Simulation summary

Within PBE0, elpasolite Cs2NaBiF6 (space group Fm-3m) is found to have a formation energy of -2.7 eV per atom.
ZnNi$_4$Th (space group F$\bar{4}$3m) was studied in r2SCAN, where its formation energy equals -0.4 eV per atom.